Simulation summary

gaseous Cr(acac), name: (acetylacetonato)chromium by binary-encounter-Bethe (BEB) theory on G0W0 levels//ωB97X-D3(BJ) (remark: not checked against measurements) -> total electron impact ionisation cross-section at 50 eV 19.9 Å², total electron impact ionisation cross-section at 70 eV 21.3 Å², total electron impact ionisation cross-section at 100 eV 21.1 Å², total electron impact ionisation cross-section at 200 eV 17.4 Å², total electron impact ionisation cross-section at 500 eV 10.6 Å², total electron impact ionisation cross-section at 1000 eV 6.55 Å²
amorphous Ta2O5 with 4.7 OH groups/nm², surface Ta atom (bonded to 6 O, and to O of the adsorbate; 3.7 Å below the adsorbate-free surface's top heavy atom) beside the adsorbed product of the step O-Hf(C5H5)(NMe2)2* + H2O → O-Hf(C5H5)(NMe2)(OH)* + HNMe2 (earlier: HfCp(NMe2)3 binds at O-H and loses NMe2 as HNMe2), coverage = 0.79/nm2 by r2SCAN ΔSCF on r2SCAN+rVV10 geometries (remark: its lab check passed, but had no case like this; one small patch, and a learned potential made the glass; the surface is metastable, as it has a lower form; the product may have lower forms; less sure for a transition metal in a compound) -> XPS chemical shift of Ta 4f7/2 from the substrate component -0.08 eV, initial-state Ta 4f7/2 chemical shift referenced to the substrate signal -0.03 eV, core-hole screening contribution to the Ta 4f7/2 BE shift relative to the substrate signal -0.05 eV
gaseous GeCl, name: chlorogermylidyne radical by binary-encounter-Bethe (BEB) theory on G0W0 levels//ωB97X-D3(BJ) (remark: not checked against measurements) -> total electron impact ionisation cross-section at 8 eV 0.110 Å², total electron impact ionisation cross-section at 10 eV 0.541 Å², total electron impact ionisation cross-section at 12 eV 0.947 Å², total electron impact ionisation cross-section at 15 eV 2.30 Å², total electron impact ionisation cross-section at 20 eV 4.22 Å², total electron impact ionisation cross-section at 30 eV 6.44 Å²
monoclinic zirconium(IV) oxide [P21/c, No. 14], C_O-Cl_O, charge 0, spin 1/2, on the O site with 4 Zr at a mean 2.21 Å and the O site with 3 Zr at a mean 2.09 Å, about C1 symmetry, nucleus: Zr with 5 O at 2.06 to 2.26 Å, 1 C at 2.31 Å and 1 Cl at 2.43 Å, 2.31 Å from the atom with the most spin by hybrid DFT (HSE06) (remark: this charge is never the stable one; the isotropic part is numerically unsure by about 3 MHz; the isotropic part lacks core polarization) -> smallest-magnitude principal value of the ⁹¹Zr hyperfine tensor -6.69 MHz, zirconium-91 principal hyperfine coupling (intermediate in magnitude) -9.08 MHz, zirconium-91 principal hyperfine coupling (largest in magnitude) -21.0 MHz
theta-aluminum(III) oxide, Ga_Al-Si_Al, charge 0, spin 1/2, on the Al site with 4 O at a mean 1.77 Å and the Al site with 4 O at a mean 1.77 Å, about C1 symmetry, nucleus: Si with 4 O at 1.66 to 1.72 Å, part of the defect and with the most spin by DD-PBE0 on HSE06 geometries (remark: this charge is never the stable one; the isotropic part lacks core polarization) -> isotropic part of the ²⁹Si hyperfine tensor -344 MHz, anisotropic ²⁹Si hyperfine constant b (A∥ = a + 2b) -24.5 MHz
magnesium monoxide, vacancy-mediated lithium diffusion on the magnesium sublattice, path: the lowest for long-range travel, charge -3 by DFT (PBEsol) (remark: the pair may not be bound; a rival form or path lies close; not checked against measurements) -> migration volume ΔVm = ∂Em/∂P 5.7 Å³, lowest slope of migration energy vs. tensile biaxial strain in the (001) plane among hop orientations -92 meV/%, rate of change of the diffusion barrier with equibiaxial tensile strain in the (001) plane, highest value over orientations -70 meV/%, minimum strain derivative of the migration barrier over orientations, uniaxial stress along [110] (tensile strain positive) -110 meV/%, largest (most positive) strain coefficient of the migration energy among orientations, under uniaxial tension along [110] 24 meV/%
gaseous PBr3, name: phosphorus tribromide by binary-encounter-Bethe (BEB) theory on Hartree-Fock orbitals with an ωB97M-V threshold (remark: this method missed its lab check) -> maximum total electron ionization cross section σ_max 14.7 Å²
bare Mo(110), surface Mo atom (bonded to 10 Mo, and to O of the adsorbate; 0.2 Å above the adsorbate-free surface's top heavy atom; one of 2 alike) beside intact adsorbed Ti(OMe)4, coverage 0.89 per nm² by r2SCAN+rVV10 -> minimum bond distance r_min(Mo–Mo) 2.74 Å, Mo-Mo bond length (max) 3.19 Å, length of the Mo-O bond to the adsorbed species 2.14 Å
atomic F on the Si/Ti-terminated TiSi(210) surface, axes b < c < a, the most weakly bound atom of an adsorbed layer of 5.1 F atoms/nm² (5 per cell), with the others left on the surface, most stable site by rev-vdW-DF2 -> F height above the topmost atoms of the clean surface 1.36 Å, shortest F–Ti distance 1.80 Å, distance from F to its nearest F neighbor in the adlayer 3.01 Å, AIM atomic charge q_F -0.60 e
Si2N2O [Cmc21], B on Si's site next to P on Si's site, charge +1, spin 1/2, about C1 symmetry, nucleus: O with 1 B at 1.43 Å and 1 Si at 1.62 Å, 2.47 Å from the atom with the most spin by PBEsol on HSE06 geometries (remark: not fully relaxed) -> isotropic ¹⁷O hyperfine constant A_iso -3.16 MHz, anisotropic ¹⁷O hyperfine coupling constant b (A∥ = a + 2b) -11.4 MHz, nuclear quadrupole coupling constant of ¹⁷O -6.07 MHz, N↑ − N↓ in the atom's Voronoi cell 0.069 electrons
ruthenium monosilicide [Pm-3m, No. 221], Sc_Ru by optB86b-vdW on r2SCAN geometries (remark: not checked against measurements; may not be converged with the cell's size) -> solution energy of Sc relative to bulk Sc and bulk Ru 1.64 eV
reaction Ru(dmbd)(CO)3* → Ru(CO)3* + dmbd* on Al-terminated RuAl(100) precovered with 14.9 Al per nm², 1.61 nm² cell, dmbd: 2,3-dimethylbutadiene by harmonic transition-state theory on r2SCAN+rVV10//rev-vdW-DF2 (remark: the same calculation in rev-vdW-DF2 missed its lab check on clean surfaces' barriers; the surface itself rearranges; an adsorbed state may be short-lived; the barrier may be far too high, as the path may not begin at the reactant's lowest pose; the layer is metastable; only an estimate, as no saddle converged; may be too fast, as any rise to the separated fragments isn't counted; further bonds break past the saddle) -> lg(k_fwd/s⁻¹) at 200 °C -3.1, lg(k_fwd/s⁻¹) at 300 °C -0.1, lg(k_fwd/s⁻¹) at 400 °C 2.1
titanium trialuminide [I4/mmm, No. 139], Nb_Al, most favorable crystallographically distinct site by DFT (r2SCAN) (remark: not checked against measurements) -> solution energy of Nb relative to bulk Nb and bulk Al 0.52 eV
zinc-blende ZnS [F-43m], Cr on Zn's site, in its lowest form at each charge by hybrid DFT (HSE06) (remark: not checked against measurements) -> ΔV_rel (q = -1, EF = EV) 3.6 Å³, relaxation volume of the defect with charge -1, electron chemical potential at the CBM -6.5 Å³, strain derivative of the defect formation energy, dE_f/dε, for biaxial tension in the (001) plane, q = -1, EF at the VBM -14 meV/%, ∂E_form/∂ε for [110] uniaxial loading with free lateral relaxation, tensile strain positive, charge -1, Fermi energy at the VBM -7 meV/%
the gas-phase dissociative electron attachment e⁻ + PMe2(OiPr) → PMe(OiPr) + CH3⁻ by CCSD(T)//ωB97X-D3(BJ) (remark: not checked against measurements) -> 0 K thermochemical threshold energy 2.96 eV
amorphous In-Zn-O with In:Zn = 1:2, Zn atom (neighbours O at 1.97, 1.97 and 1.97 Å; H at 1.73 Å; nearest metal In at 3.00 Å; 1.73 Å from the defect) at an O vacancy with two H 4.3 Å away (charge 0; as two H on metals; the missing O was bonded to 4 In; the metals nearest to the vacant site are In at 2.2 Å, In at 2.7 Å, In at 2.7 Å, In at 2.9 Å and Zn at 3.0 Å) by r2SCAN ΔSCF (remark: not checked against measurements; a learned potential made the glass; includes a lasting rearrangement of the glass) -> zinc 2p core-level binding energy minus its mean value in the film without defects 0.18 eV